formula & symmetry & functional & result \\
\hline
Sr3Rh7P2 & R-3m & r²SCAN & unscreened free-carrier plasma energy ħω_p 3.40 eV; lowest principal unscreened plasma frequency 2.94 eV; lowest-energy plasmon 21.52 eV; LSPR quality factor −ε′/ε″ (λ = 633 nm) 0.46; solar absorptance of an opaque sample 40 %; daylight transmission at 10 nm thickness 34 % \\
Al2MnHf & P4/mmm, tetragonal & r²SCAN & real relative permittivity (n² − k²) at 633 nm -1.4; Im(ε) at 633 nm 19 \\
ytterbium aluminium garnet (YbAG) & - & HSE & theoretical minimum direct band gap 5.05 eV \\
chalcopyrite ZnSnAs2 & I-42d & r²SCAN+rVV10 & occupied As 4s band center relative to the valence band maximum -10.96 eV; occupation n_4p per As atom 4.0; occupied As 4p band center relative to the valence band maximum -2.90 eV \\
Pa2RaN4 & Fd-3m, cubic & r²SCAN & closest Pa–N contact distance 2.32 Å; closest Ra–N contact distance 2.70 Å \\
K2UP2O8 & P-3, trigonal & r²SCAN+U & electron band mass 14.00 m_0 \\
PuTh3O8 & R-3m, rhombohedral & r²SCAN+U & ΔHf -4.12 eV atom⁻¹ \\
Ru4MnV5 & P4/mmm, tetragonal & r²SCAN & average Bader charge of V 1.01 e; average Bader charge of Mn -0.50 e; average Bader charge of Ru -1.14 e \\